[AM05] MnSnAl (space group P42/mmc, No. 131), cell parameters taken from MnGaAl: net magnetic moment = 0.4 μB/atom
[PET-MAD-S 1.6 (machine-learned potential)] Mg4ZnSe5 (space group R3m), at 3 GPa: volume = 24 Å³/atom
[DFT (PBEsol)] InBiTe2 (space group R3m, No. 160): volume = 33 Å³/atom
[DFT (LDA)] ordered Rb0.5K0.5ZnAs (space group P-3m1, No. 164): hole mass (harmonic mean over directions) = 0.095 m_e
[DFT (r2SCAN)] Ca2Cu2PAs (space group P-6m2), -1.6% uniaxial strain along [1-100]: mean transverse strain = 0.412 %
[PET-OMAD-S (machine-learned potential)] Cu2O3 (space group Fdd2): lowest optical phonon at the zone centre (negative if imaginary) = 134.2 cm⁻¹, mean lattice thermal conductivity at 300 K = 18.86 W/(m K), mean lattice thermal conductivity at 300 K with a single isotope of each element = 19.27 W/(m K)
[MACE-MPA-0 (machine-learned potential)] KLuO2 (space group P63/mmc, No. 194), sheared by +2.25% between the [1-100] and [11-20] axes: lowest optical phonon at the zone centre (negative if imaginary) = 38.52 cm⁻¹
[SCAN+rVV10] ordered Sc0.75Al0.25N (space group R-3m, No. 166): theoretical band gap = 0.6 eV
[HSE06+BSE] ordered Ge0.5Si0.5O2 (space group C2221, No. 20): binding energy of the lowest direct exciton = 1.373 eV, refractive index at 589 nm with excitons = 1.630
[mBEEF] In4Al2NSb3As2 (space group Pm, No. 6) (remark: doubtful: it includes the strain energy of another functional's geometry): energy of mixing from In4Al2NSb5 and In4Al2NAs5 in the Pm structure = 2.095 meV/atom
[DFT (r2SCAN)] Y2LuAlO (space group P4/mmm), at 5 GPa: change in volume = -4.938 %
[rev-vdW-DF2] PdNiAuIn (space group Pmmm, No. 47) (remark: without LO-TO splitting): highest zone-center phonon frequency = 197 cm-1